First-principles data

* O interstitial in amorphous In-Ga-Zn-O (In:Ga:Zn = 2:1:2), at a site where it rests at charge 0 as a peroxide ion, with O bonded to Zn at 2.10 Å, In at 2.20 Å, In at 2.23 Å, and O bonded to In at 2.30 Å, In at 2.41 Å, In at 2.44 Å: DFT-r2SCAN (remark: a learned potential made the glass; not checked against measurements, and a related check on crystals missed; one site in one model) transition level above valence band (0/-2) 0.55 eV
* rock-salt PbSe, C_i center: r2SCAN+rVV10 with HSE06 band edges (remark: a lower state may be missing; spin-orbit coupling matters here, and is left out; this method missed its lab check) transition level above valence band (0/-1) 0.56 eV, transition level below conduction band (0/-1) 0.16 eV
* MgO, C_O center, total magnetic moment 1 μB for q = -1 and 0 μB for q = -2: DFT-r2SCAN (remark: this method missed its lab check) transition level above valence band (-1/-2) 4.23 eV, transition level below conduction band (-1/-2) 1.46 eV
* AlN, Mn_Al center, total magnetic moment 3 μB for q = +1 and 4 μB for q = 0: HISS (remark: this method missed its lab check) transition level above valence band (+1/0) 1.43 eV, transition level below conduction band (+1/0) 5.19 eV
* tetragonal ZrSiO4 (I4_1/amd), B_O center: r2SCAN with HSE06 band edges (remark: the host's gap may be too narrow) transition level above valence band (+3/+2) 3.54 eV, transition level below conduction band (+3/+2) 2.91 eV, transition level above valence band (+2/+1) 3.80 eV, transition level below conduction band (+2/+1) 2.65 eV, transition level above valence band (-1/-2) 5.27 eV, transition level below conduction band (-1/-2) 1.18 eV
* added molybdenum atom in amorphous SiO2 of low density, average of the lowest-energy sites of the cells: DFT-r2SCAN (remark: not checked against measurements; the glass is a bond-switching model) transition level above valence band (+2/+1) 2.30 eV, transition level above valence band (+1/0) 3.63 eV
* monoclinic InGaZnO4 (P2/m), nearest-neighbor F_i–Si_Ga pair, no cation disorder, net spin moment 1 μB in charge state +1 and 0 μB in charge state 0, charge state 0 being a metastable configuration: HISS (remark: the same atoms are lower as another defect; this method missed its lab check) transition level above valence band (+1/0) 1.25 eV, transition level below conduction band (+1/0) 2.80 eV
* Si, nearest-neighbor O_i–Pt_Si pair, total magnetic moment 1 μB for q = +1 and 0 μB for q = 0: DFT-r2SCAN (remark: one charge would lose its carrier to a band; this method missed its lab check) transition level above valence band (+1/0) -0.01 eV, transition level below conduction band (+1/0) 0.79 eV
* argutite (GeO2), Sc_Ge center, lowest-energy structure taken separately for each charge: HSEsol (remark: not checked against measurements) transition level above valence band (0/-1) 0.16 eV, pressure coefficient of the transition level's height above the valence band (0/-1) -3 meV/GPa, pressure coefficient of the transition level's depth below the conduction band (0/-1) 55 meV/GPa
* BiSbTe3 (P2/m), Nb on Bi's site, an ordered alloy: DD-RSH-CAM (remark: an unsure finite-size correction; spin-orbit coupling matters here, and is left out; less sure for a partly filled d or f shell; a charge may not be stable; this method missed its lab check) transition level above valence band (+2/+1) 0.02 eV, transition level below conduction band (+2/+1) 0.45 eV, transition level above valence band (+1/0) 0.17 eV, transition level below conduction band (+1/0) 0.31 eV, transition level above valence band (0/-1) 0.39 eV, transition level below conduction band (0/-1) 0.08 eV
* cubic La2O3 (Ia-3), Al_La center, at the 24d position, 6 × O at ⟨d⟩ = 2.45 Å: DD-RSH-CAM (remark: the carriers may be the host's own; r2SCAN misplaces the host's 4f levels; a charge may not be stable; the host's gap may be too wide) transition level above valence band (+2/0) 2.35 eV, transition level below conduction band (+2/0) 3.87 eV
* orthorhombic Si2CN4 (Aea2), K_Si center: r2SCAN with HSE06 band edges (remark: the host's gap may be too narrow) transition level above valence band (+1/-1) 1.71 eV, transition level below conduction band (+1/-1) 4.06 eV, transition level above valence band (-1/-2) 2.12 eV, transition level below conduction band (-1/-2) 3.66 eV
* (Y_MoV_Se) pair in suspended monolayer 2H-MoSe2: r2SCAN+rVV10 (remark: such values missed their lab check) transition level above valence band (-1/-2) 1.64 eV, transition level below conduction band (-1/-2) -0.07 eV, transition level relative to the vacuum level (-1/-2) -3.94 eV
* GaAs, nearest-neighbor V_As–Ga_As pair, net magnetization 0 μB (q = +1), 1 μB (q = 0), metastable geometry for q = 0: DD-r2SCAN transition level above valence band (+1/0) 0.42 eV, transition level below conduction band (+1/0) 0.92 eV
* bixbyite In2O3, nearest-neighbor H_i–C_O pair, total magnetic moment 1 μB for q = +2 and 0 μB for q = +1: DFT-r2SCAN (remark: it has rearranged away from the named sites; one charge is never the lowest (negative U); this method missed its lab check) transition level above valence band (+2/+1) 1.45 eV, transition level below conduction band (+2/+1) 0.22 eV
* rutile TiO2 (P42/mnm), Cu on Ti's site, net spin 5 μB at charge +2 and 4 μB at charge +1, in a metastable form at charge +1: DFT-HSE06 (remark: the same atoms are lower as another defect; depends on the cell's size; the host itself traps this carrier about as well) transition level above valence band (+2/+1) 0.36 eV, transition level below conduction band (+2/+1) 3.06 eV
* cubic SrTiO3 (Pm-3m), interstitial Pd: r2SCAN with HSE06 band edges + a polaron self-interaction correction (remark: a lower state may be missing; less sure for a partly filled d or f shell; the host's gap is unsure) transition level above valence band (+2/+1) 2.49 eV, transition level below conduction band (+2/+1) 0.84 eV
* HfSiO4 (I41/amd), N on O's site, net spin 0 μB at charge +5 and 1 μB at charge +4, in a metastable form at charge +4: DFT-r2SCAN (remark: it has rearranged away from the named sites; the same atoms are lower as another defect; an unsure charge correction; this method missed its lab check) transition level above valence band (+5/+4) 1.33 eV, transition level below conduction band (+5/+4) 4.67 eV
* cubic ordered Mg0.25Zn0.75Se (P-43m), Ge_Se center, atomically ordered alloy: r2SCAN with HSE06 band edges (remark: the host's gap may be too narrow) transition level above valence band (+1/0) 0.76 eV, transition level below conduction band (+1/0) 1.88 eV, transition level above valence band (0/-1) 1.49 eV, transition level below conduction band (0/-1) 1.15 eV
* monoclinic ZrO2 (P21/c), La on Zr's site next to N on O's site, in its lowest form at each charge: DD-r2SCAN (remark: not checked against measurements) transition level above valence band (+3/+1) 1.91 eV, pressure coefficient of the transition level's height above the valence band (+3/+1) -12 meV/GPa, pressure coefficient of the transition level's depth below the conduction band (+3/+1) 14 meV/GPa
* YAG (Y3Al5O12) (Ia-3d), Pd_Al center, site 16a, first coordination shell 6 × O, average site–O distance 1.92 Å: DD-RSH-CAM (remark: less sure for a partly filled d or f shell; the host's gap may be too wide) transition level above valence band (+1/0) 3.62 eV, transition level below conduction band (+1/0) 4.46 eV, transition level above valence band (0/-1) 4.00 eV, transition level below conduction band (0/-1) 4.08 eV, transition level above valence band (-1/-2) 6.46 eV, transition level below conduction band (-1/-2) 1.62 eV
* InP, Nb_In center, total magnetic moment 0 μB for q = +2 and 1 μB for q = +1: DFT-HSE06 transition level above valence band (+2/+1) 0.25 eV, transition level below conduction band (+2/+1) 1.10 eV
* HfZrO4 (P21), Ba on Hf's site, an ordered alloy: DFT-HSE06 (remark: the host's gap may be too narrow) transition level above valence band (0/-2) 1.61 eV, transition level below conduction band (0/-2) 4.13 eV
* Nb on W's site beside O on Se's site in free-standing monolayer 2H-WSe2: rev-vdW-DF2 (remark: a carrier spreads over the cell; such values missed their lab check) transition level above valence band (0/-1) 0.42 eV, transition level below conduction band (0/-1) 1.18 eV, transition level relative to the vacuum level (0/-1) -4.90 eV
* cubic ordered In0.25Al0.75As (P-43m), Pt_i center, atomically ordered alloy: DD-RSH-CAM (remark: a lower state may be missing; spin-orbit coupling matters here, and is left out; less sure for a partly filled d or f shell; this method missed its lab check) transition level above valence band (+1/0) 0.42 eV, transition level below conduction band (+1/0) 1.84 eV
* an extra Ti atom in amorphous Si3N4, mean over cells' lowest sites: PBEsol on r2SCAN geometries (remark: not checked against measurements; a learned potential made the glass; the guest binds to a flaw of the glass in some cells; this method may prefer other sites; inside a band) transition level above valence band (+4/+3) -0.24 eV
* baddeleyite-type HfO2, W_Hf center: r2SCAN with HSE06 band edges (remark: spin-orbit coupling matters here, and is left out; less sure for a partly filled d or f shell; the host's gap may be too narrow) transition level above valence band (-1/-3) 5.23 eV, transition level below conduction band (-1/-3) 0.46 eV
* titanium interstitial in methylated silica glass (SiCOH) with two methyls per three silicon atoms, average of the lowest-energy sites of the cells: r2SCAN+rVV10 on r2SCAN geometries (remark: not checked against measurements; the glass is a bond-switching model) transition level above valence band (+2/+1) 2.63 eV, transition level above valence band (+1/0) 3.91 eV
* cubic ordered Mg0.125Zn0.875Se (F-43m), C_Se center, ordered-alloy host, Wyckoff position 16e, coordinated by 3 Zn and 1 Mg (mean bond length 2.47 Å): DD-RSH-CAM (remark: a charge may not be stable) transition level above valence band (+2/+1) 0.58 eV, transition level below conduction band (+2/+1) 2.62 eV, transition level above valence band (+1/0) 0.64 eV, transition level below conduction band (+1/0) 2.56 eV
* CdI2-type HfS2, Er_Hf center: HSE06 + a hydrogenic model with r2SCAN's band mass (remark: not checked against measurements; 4f levels left out) transition level above valence band (0/-1) 0.03 eV, transition level below conduction band (0/-1) 1.83 eV
* MgZnO2 (Pmc21), interstitial Na, an ordered alloy: DD-RSH-CAM + a hydrogenic model with r2SCAN's band mass (remark: a lower state may be missing; the host's gap may be too wide; this method missed its lab check) transition level above valence band (+1/0) 5.65 eV, transition level below conduction band (+1/0) 0.08 eV
* rhombohedral Sb2Te3 (R-3m), Pb on Sb's site: DD-RSH-CAM + a hydrogenic model with r2SCAN's band mass (remark: an unsure finite-size correction; spin-orbit coupling matters here, and is left out; this method missed its lab check) transition level above valence band (0/-1) 0.00 eV, transition level below conduction band (0/-1) 0.28 eV